Calculated properties

C1 N1 Nb1 Ti1 (space group R3m, #160), neutral Ti_Nb, supercell of 28 atoms by PBEsol => near-Fermi-level density of states (DOS, window half-width ≈ 0.4 eV) 0.337 states/eV per atom
ε-ZrH₂ (space group I4/mmm, #139), neutral Vac_Zr, supercell of 24 atoms by optB86b-vdW => near-Fermi-level density of states (DOS, window half-width ≈ 0.4 eV) 0.256 states/eV per atom
Nb1 Te4 W1, sheet by PW91 (remark: doubtful) => near-Fermi-level density of states (DOS, window half-width ≈ 0.4 eV) 0.549 states/eV per atom
Ni2SbTe2 (space group P63/mmc), (11-20) surface, 7.8 Å film by PBE => near-Fermi-level density of states (DOS, window half-width ≈ 0.4 eV) 0.668 states/eV per atom
fluorite-type CoSi2 (space group Fm-3m), Ni substituting for Co, 1 in 8 by PBE => near-Fermi-level density of states (DOS, window half-width ≈ 0.4 eV) 0.321 states/eV per atom
LaIr3Ge2 (space group P6/mmm), neutral Ge vacancy, 36-atom cell by r²SCAN => near-Fermi-level density of states (DOS, window half-width ≈ 0.4 eV) 0.387 states/eV per atom
CoTiF6 (space group Fm-3m), neutral F vacancy, 32-atom cell by optB88-vdW (remark: not the ground state) => near-Fermi-level density of states (DOS, window half-width ≈ 0.4 eV) 0.462 states/eV per atom, spin polarization around the Fermi energy -99.94 %, total spin moment per cell 11 μ_B, largest local magnetic moment (spin contribution) 2.604 μ_B
Ag1 Cu2 (space group P-3m1, #164) by WC (remark: doubtful) => near-Fermi-level density of states (DOS, window half-width ≈ 0.4 eV) 0.298 states/eV per atom
Hf1 N3 Ti2 (space group Immm, #71), P_N (site 2 of 2), 16.7% P substitution by PBE => near-Fermi-level density of states (DOS, window half-width ≈ 0.4 eV) 0.427 states/eV per atom
Al1 Ni1 (space group P4/mmm, #123), Fe_Ni, (001)-oriented, in-plane biaxial strain of -1%, 1 of 16 sites doped by PBE => near-Fermi-level density of states (DOS, window half-width ≈ 0.4 eV) 0.469 states/eV per atom
HfWO5 (space group Pm), neutral O vacancy (site 5 of 5), 28-atom cell by PW91 (remark: doubtful: the average over energy may be far from the value at the Fermi level itself, and can even change the other way) => near-Fermi-level density of states (DOS, window half-width ≈ 0.4 eV) 0.132 states/eV per atom
A15 Ti₃Sb by PBEsol => near-Fermi-level density of states (DOS, window half-width ≈ 0.4 eV) 1.482 states/eV per atom